Task: estimate the transition-state theory on HSE06-D3(BJ)//r²SCAN+rVV10 result for the reaction O-H* + PH3 → O-PH2* + H2 on amorphous SiO2 with a methylated surface, used as a model of SiOCH, having 2.8 Si-CH3 and 1.4 OH per square nanometer (10 Pa gas pressure, 1.45 nm² cell) (remark: not checked against measurements; one patch of a glass that a learned potential made; the slab may have a lower form).
Answer: log10 of the rate constant of desorption of the gaseous product in s⁻¹ (250 °C) 12.3